First-principles data

| Formula | Symmetry | Case | Theory | Remark | Result |
|---|---|---|---|---|---|
| amorphous ternary oxide containing indium and gallium in a mole ratio of 1 to 5 | - | Ga atom (bonded to 4 O at 1.83 to 1.88 Å) (the lower in coupling of 2 such), quenched sample no. 5, free of defects | DFT (r2SCAN) | such values missed their lab check; a learned potential made the glass | ⁷¹Ga NMR quadrupolar coupling parameter C_Q -16.2 MHz; asymmetry parameter of the nuclear quadrupole interaction 0.77 |
| grain boundary diffusion of Ge along the Σ3(111)[1-10] symmetric tilt boundary of fcc Cu | - | - | DFT (r2SCAN) | this method missed its lab check | segregation energy relative to the most stable site in bulk Cu (negative = favourable) -0.01 eV |
| (101) surface of α-cristobalite SiO2 with 4.9 Q³ silanols/nm² | - | band of the O-H stretch of hydrogen-bonded OH bonded to Si (one mode per cell) at the reacting site after the step O-HfCl2(OH)* + H2O → O-HfCl(OH)2* + HCl (earlier: HfCl4 binds at O-H and loses Cl as HCl, then H2O replaces the grafted group's Cl with OH, releasing HCl), cell covering 1.6 square nanometres | DFT (PBEsol) | not checked against measurements; the product may have lower forms; rough, from few k-points | infrared intensity per cell, sum of the two in-plane polarizations 1800 km/mol |
| acid dissociation [Hg(C2HO4)(H2O)5]⁺ ⇌ [Hg(C2O4)(H2O)3] + 2 H2O + H⁺ in water | - | ligand, in any protonation state: oxalate | DLPNO-CCSD(T)/CBS//B3LYP-D4 plus ωB97M-V/SMD solvation with no outer waters and a literature proton hydration energy | the same calculation in ωB97M-V/SMD missed its lab check; the method's mean absolute error on like measurements is 4.4 log units | ionisation constant pKa at 25 °C -2.9 |
| Si0.5Ge0.5(100)-(2×1), with one F on each dimer atom | - | etch step F2(g) → 2 F (together on a further Si), with the surface's Ge-Si and Si-F parted, and Ge-F formed (the first reaction of F2 near the Ge-Si back bond of (*Si)GeF3; once the site has reacted with 2 F2), near the site: one Si atom starts bonded to Si at 2.35, Si at 2.37, Si at 2.37, Ge at 2.38 Å, 1.22 nm² cell | r2SCAN+rVV10 | this method missed its lab check on barriers; another bond may react more easily; no saddle was found; one random arrangement of the alloy | ΔE‡ relative to the initial state 0.00 eV |
| GaN (gallium(III) nitride) | - | sulfur–vacancy defect pair (SN–VN), most stable configuration of each charge state | hybrid DFT (HSE06) | the pair may not be bound; not checked against measurements | (2+/+) CTL above the VBM 2.41 eV; pressure coefficient of the energy separation from the VBM up to the (+2/+1) level -10 meV/GPa; pressure coefficient of the (+2/+1) transition level relative to the conduction band, as depth below the CBM 48 meV/GPa |
| Se-doped AlN (P63mc, 2.78% of N sites substituted, 1.3×10²¹ cm⁻³) | - | neutral dopant array, unrelaxed cell (undoped r2SCAN lattice), site symmetry m, SOC off | HSE06 on r2SCAN geometries | not checked against measurements | calculated mean position of the lowest impurity band in the majority spin channel within the gap above E_VBM 0.05 eV; calculated E_min(IB, majority spin) − E_VBM for the lowest in-gap impurity band -0.16 eV; calculated lowest majority-spin in-gap IB top above the VBM 0.20 eV; lowest in-gap impurity-band filling (majority spin) 100 %; PDOS weight on Se of the lowest majority-spin in-gap impurity state 26 %; projection onto Se's neighbours of the lowest-lying spin-majority in-gap impurity band 6 % |
| bare Ir(111) | - | ordered monolayer of the alcohol C12H26O (R-OH → RO* + ½ H2, R = dodecyl), 3.93 molecules per nm², 1 per cell | BEEF-vdW on rev-vdW-DF2 geometries | this kind of calculation missed its lab check; such changes were mostly too negative | work function shift ΔΦ on coating -1.11 eV |
| Ru (ruthenium metal) | No. 194 | solute W on the (0001) surface, W substituting for a mid-terrace surface Ru atom, one per 8.1 Å of step, close-packed A step (square microfacet), unreconstructed vicinal (01-19) surface, alternating A and B steps, mean terrace width 10.5 Å | DFT (PBEsol) | - | vertical distance above the unrelaxed terrace plane -0.05 angstrom; shortest W-Ru interatomic distance 2.57 angstrom |
| α-aluminum oxide | - | platinum interstitial (Pt_i), charge +1, spin 1/2, about C1 symmetry, nucleus: Al with 6 O at 1.84 to 2.01 Å, 4.0 Å from the atom with the most spin | hybrid DFT (HSE06) | the isotropic part lacks core polarization | isotropic hyperfine parameter a for ²⁷Al 12.5 MHz; ²⁷Al dipolar hyperfine coupling b (A∥ = a_iso + 2b) 1.39 MHz |
| ZnO (zinc(II) oxide) | - | copper–silicon defect pair (CuZn–SiZn), charge +1, C1 symmetry, local vibrational mode: the 6th highest of 6, mostly of atoms other than the defect's Si, in a phonon gap | DFT (r2SCAN) | - | squared amplitude of the normalised mass-weighted eigenvector on one O atom at a distance of 1.63 Å from the defect Si 0.26; fraction of the mode's kinetic energy on an O atom 1.67 Å from the defect's Si (largest fraction among 3 such atoms) 0.21; KE(O)/KE(mode) for O at 1.67 Å from defect Si (2nd highest ratio of 3 such atoms) 0.18; mode kinetic energy fraction on the defect Si 0.07; fraction of the mode's kinetic energy on a nearby Zn atom 0.06; proportion of the vibrational mode's kinetic energy carried by an O neighbour 1.67 Å away from the Si of the defect (3rd greatest share of 3 such neighbours) 0.05 |
| Ag substituting for Al at the Σ3 (111)[1-10] symmetric tilt grain boundary in CsCl-type NiAl | - | boundary loaded with 3.52 solute atoms per nm² | LAK + Landauer transport | the same calculation in r2SCAN missed its lab check on pure metals' clean boundaries; may not be converged | change in specific resistance relative to the clean grain boundary 0.159 fΩ m²; resistance-area product 0.877 fΩ m²; mean electron reflection probability 48.6 %; Landauer G/A 0.5542 ×10¹⁵ S/m² |
| bare GaAs(110) | - | recoil ejection of As from the surface, kick 50° from the outward normal at a random open azimuth to the As atom, which has 3 As-Ga bonds to the surface and is outermost, 1.35 nm² cell at 0 K, one trajectory after a recoil of 10.06 eV | r2SCAN molecular dynamics | - | local moment μ_As (within atomic spheres, t = 15.84 fs) 0.00 μB; local moment μ_As (within atomic spheres, t = 32.37 fs) 0.00 μB; local moment μ_As (within atomic spheres, t = 48.48 fs) 0.70 μB; local moment μ_As (within atomic spheres, t = 65.7 fs) 0.82 μB; local moment μ_As (within atomic spheres, t = 86.68 fs) 0.95 μB; local moment μ_As (within atomic spheres, t = 112.17 fs) 1.09 μB |
| m-zirconium dioxide | - | nitrogen–strontium defect pair (NO–SrZr), charge +2, spin 1/2, on the O site with 3 Zr at a mean 2.09 Å, about C1 symmetry, nucleus: Zr with 6 O at 2.07 to 2.20 Å and 1 N at 2.41 Å, 2.41 Å from the atom with the most spin | PBEsol on HSE06 geometries | the isotropic part lacks core polarization | Zr-91 spin-dipolar hyperfine constant A_dip (A∥ = A_iso + 2A_dip) 0.52 MHz |
| amorphous In-Zn oxide (In:Zn = 1:3) | - | O atom (bonded to 2 In and 2 Zn at 2.01 to 2.21 Å), defect-free, quenched sample 5 | HSE06 on r2SCAN geometries | such values missed their lab check; a learned potential made the glass | ¹⁷O quadrupolar coupling constant C_Q 1.96 MHz |
| TaN(001)/a-Al2O3/TaN(001) MIM structure with 4.8 added oxygen atoms per nm² | - | N atom (bonded to 5 Ta at 2.07 to 2.34 Å; 2.3 Å from the defect's centre; 4.0 Å into the electrode from the electrode's other outer plane) at interstitial O (3.3 Å into the electrode from the electrode's outer plane) in a stack | DFT (r2SCAN) | one small model of the interface; the stack has a lower, rebuilt form; includes a wider rearrangement of the stack | ground-state Bader charge of N -1.72 e |